Calculated properties

formula	space group	case	method	remark	result
O₂/m-ZrO₂(1̄11), hydroxylated (terminal OH: 2.3 nm⁻², bridging OH: 2.3 nm⁻², H₂O: 2.3 nm⁻²)	-	coverage 0.75 per nm², intact	HSE06-D3//r²SCAN+rVV10	not checked against measurements	ΔE_ads (negative means binding) -0.17 eV
C on Ga's site with added H near the interface of Si3N4 on the polar faces of GaN	-	0.5 Å into the GaN from interface 1, the Ga face, (0001), of GaN against Si3N4	HISS	one site in one model; a metastable level in HSE06; includes a wider rearrangement of the stack; the same calculation in HSE06 missed its lab check	ε(+2/+1) − E_VBM, GaN 2.45 eV; ε(+1/0) − E_VBM, GaN 2.78 eV
h-BN	P63/mmc	Al on B's site next to B on N's site, at the measured lattice, charge -1, spin 1/2, about Cs symmetry, nucleus: B with 2 N at 1.46 Å and 1 B at 1.62 Å, 1.62 Å from the atom with the most spin, mean of 2 alike	r²SCAN on HSE06 geometries	in a test radical the isotropic part was over 25% off the all-electron value	isotropic ¹¹B hyperfine coupling constant -20.6 MHz; dipolar hyperfine coupling T of ¹¹B (A∥ = a_iso + 2T) 4.44 MHz
AlN(0001), with three F for every four top Al atoms	-	C atom (bonded to 2 C and N) of intact adsorbed aniline, coverage 1.00 per nm²	r²SCAN ΔSCF on r²SCAN+rVV10 geometries	not checked against measurements; the slab has an unscreened polarization field; a bond of the surface opens	C 1s core-level shift (CLS) referenced to C bonded to N and 2 C atoms in gas-phase PhNH2 1.40 eV; initial-state part of the C 1s shift (relative to C bonded to N and 2 C in gaseous aniline) 3.03 eV; final-state (screening) part of the C 1s shift (relative to C bonded to N and 2 C in gaseous aniline) -1.63 eV
HfSi₂ (hafnium disilicide)	Cmcm, no. 63	freestanding (001) thin film (t = 1.82 nm), 10 atomic layers	PBEsol on rescaled r²SCAN geometries	not checked against measurements	energy per atom relative to the bulk crystal at 0 K 0.184 eV per atom; excess energy per unit nominal surface area at 0 K 1.67 J/m^2
melt-quenched amorphous InGaZnO₄ (quench rate 3 K/ps)	-	Ga atom (bonded to 5 O; 1.63 Å from the defect) at an O vacancy (charge +2; the missing O was bonded to 3 Ga; nearest metals Ga at 1.6 Å, Ga at 2.1 Å, Ga at 2.7 Å, Ga at 2.7 Å and In at 3.2 Å)	DFT (r2SCAN)	such values missed their lab check; a learned potential made the glass; includes a lasting rearrangement of the glass	nuclear quadrupole coupling constant C_Q of ⁷¹Ga -10.6 MHz; EFG asymmetry parameter η 0.61
third transition state in the aqueous cleavage of the Zr-O bond of Zr(OH)3-OSi(OH)3 (a cluster model of a silicate of Zr) by HF with H3O⁺	-	3 further explicit waters, etchant at 1 mol/L, its parts already together, a path on which the metal first binds the new group; at this point: Zr-O breaks	ωB97M-V/SMD//B3LYP-D4	-	WBI of the Zr–O bond to the leaving group 0.08
amorphous GaZnO_x (Ga/Zn = 1/5)	-	Zn atom (bonded to 4 O; 3.86 Å from the defect) at an O vacancy holding one H (charge +1; as H on metal; the missing O was bonded to 1 Ga and 2 Zn; nearest metals Zn at 1.7 Å, Zn at 1.9 Å, Ga at 2.4 Å, Zn at 2.8 Å and Zn at 2.8 Å)	LAK on r²SCAN geometries	such values missed their lab check; a learned potential made the glass	⁶⁷Zn quadrupolar coupling constant C_Q 13.6 MHz
CuAl2	I4/mcm	Si-O pair (Si on Cu's site and interstitial O), θ phase structure, 96-site supercell, 5.62 Å apart, sharing no host neighbours, O beside 4 Al	PBEsol on rescaled r²SCAN geometries	not checked against measurements; the lone Si has another site of nearly the same energy	E_b (positive if bound) -0.036 eV
4H-carborundum	-	C vacancy paired with O at the C position, on the hexagonal site of C and the quasi-cubic site of C, net spin 0 μB at charge 0 and 1 μB at charge -1, in a metastable form at charge 0	DD-r²SCAN	such values missed their lab check	reorganization energy in charge state 0, from the optimized geometry of charge state -1 0.40 eV; Huang–Rhys factor on the q = 0 potential energy surface, starting from the q = -1 structure 7.1; ħω_eff, charge state q = 0, along the 0/-1 configuration coordinate 50 meV; reorganization energy in charge state -1, from the optimized geometry of charge state 0 0.36 eV; Huang–Rhys factor on the q = -1 potential energy surface, starting from the q = 0 structure 6.5; ħω_eff, charge state q = -1, along the 0/-1 configuration coordinate 46 meV
Ge at the (11-24)[1-100] symmetric tilt grain boundary in hcp Ru	-	substituting for Ru 2.6 Å from the boundary plane, one solute atom per 0.65 nm²	DFT (r2SCAN)	this method missed its lab check	solute segregation energy, referenced to a substitutional site in bulk Ru (negative values favour segregation) 0.03 eV
gas-phase TS for protolytic formation of Sn(CH₃CH₂O)Cl₃ from SnCl₄ and CH₃CH₂OH with release of HCl	-	singlet path	ωB97X-D3(BJ)	-	d(H–Cl) of the forming bond 1.44 Å; H–Cl Mayer bond order (forming bond) 0.67
Zr (zirconium)	P6₃/mmc, no. 194	decohesion between adjacent (101̄1) planes, cut between atomic planes 2.06 Å apart	RPBE on rescaled r²SCAN geometries	not checked against measurements; may be of another magnetic state	relaxed cleavage energy (sum over both faces, 1×1 cell) 2.96 J/m^2; unrelaxed work of separation (both surfaces combined) 3.08 J/m^2; σ_max of the rigid traction–separation curve (estimated at the r²SCAN peak position) 13.2 GPa
amorphous InGaZnO_x (In/Ga/Zn molar ratio 4/2/3)	-	O atom (neighbours Zn at 1.94 Å (which has 4 O), Zn at 2.06 Å (4 O), In at 2.15 Å (5 O), In at 2.21 Å (5 O)), defect-free, quenched sample 5, 1 eV broadening, energy scale calibrated to ZnO's measured peak	LAK with a full core hole on r²SCAN geometries	not checked against measurements; a learned potential made the glass	σ_peak (O K-edge absorption, 1st of 5 peaks) 0.81 Mb; peak absorption cross section at the oxygen K edge (2nd peak out of 5) 0.85 Mb; maximum cross-section of the 3rd of 5 peaks in the O K-edge absorption spectrum 0.82 Mb; O K-edge XAS peak cross-section (peak 4 of 5) 0.42 Mb; O K-edge XAS peak cross-section (peak 5 of 5) 0.46 Mb
amorphous InGaO_x (In/Ga = 3/1)	-	Ga atom (bonded to 4 O at 1.82 to 1.95 Å), defect-free, quenched sample 7	DFT (r2SCAN)	such values missed their lab check; a learned potential made the glass	nuclear quadrupole coupling constant C_Q of ⁷¹Ga 23.6 MHz; EFG asymmetry parameter η 0.29
theta-Al2O3	C2/m	N on O's site, on the O site with 3 Al neighbours at a mean 1.79 Å, net spin 0 μB at charge +1 and 1 μB at charge 0	HISS	a lower electronic state was found; such values missed their lab check	reorganization energy in charge state +1, from the optimized geometry of charge state 0 2.42 eV; Huang–Rhys factor on the q = +1 potential energy surface, starting from the q = 0 structure 26; ħω_eff, charge state q = +1, along the +1/0 configuration coordinate 90 meV; reorganization energy in charge state 0, from the optimized geometry of charge state +1 5.14 eV; Huang–Rhys factor on the q = 0 potential energy surface, starting from the q = +1 structure 110; ħω_eff, charge state q = 0, along the +1/0 configuration coordinate 46 meV